Calculated properties

Q: What does HSE06 hybrid DFT give for trigonal Nb4Zr2C3 [P-3m1] (on the lattice of Ti2Nb4C3)?
A: The calculated E_g is 0.0 eV.

Task: estimate the HSE06 hybrid DFT result for orthorhombic B4PAs2Sb [Pmm2] (-0.5% biaxial strain in the (100) plane).
Answer: calculated E_g 1.2 eV

Q: What does GW (G0W0@r²SCAN) give for CsRbLi4Cl6 [C2/m]?
A: The calculated E_g is 8.1 eV.

Task: estimate the r2SCAN meta-GGA result for monoclinic Sr4BaN2S2 [C2/m].
Answer: calculated E_g 1.2 eV

Task: estimate the HSE06 hybrid DFT result for Cu2Sc2SO3 [Cm].
Answer: calculated E_g 2.6 eV

Q: What does DFT-LDA give for orthorhombic ordered GaAs0.4Sb0.6 [Imm2] (on the lattice of Al5As2Sb3)?
A: The calculated E_g is 0.0 eV.

Q: What does PBE0-1/3 give for rhombohedral Zn2Hg2CdTe5 [R3m]?
A: The calculated E_g is 2.0 eV.

Task: estimate the HSE06+D3(BJ) result for monoclinic V3S3SeTe2 [Cm].
Answer: calculated E_g 0.5 eV